According to r2SCAN+rVV10, a surface Al atom (bonded to 9 Al, and to Zr of the adsorbate; level with the adsorbate-free surface's top heavy atom; one of 2 alike) beside intact adsorbed ZrCl4 on bare (111)-oriented aluminum surface (θ = 0.91 nm⁻²) has a shortest bond length Al-Al of 2.78 Å, a longest bond length Al-Al of 2.91 Å and a bond length Al-Zr (to the adsorbate) of 2.89 Å.